## Sn₈CuAg in C222
DFT-PBEsol results
volumetric mass density: 7.709 g/cm³
average nearest-neighbor distance: 2.769 Å
a-axis length: 6.447 Å
unit-cell edge length b: 11.59 Å
unit-cell parameter c: 6.463 Å
average of the 8 shortest interatomic distances from the Ag site: 2.886 Å

## CsCuO in Cmcm
GW (G0W0@LDA) results
computed bandgap energy: 2.00 eV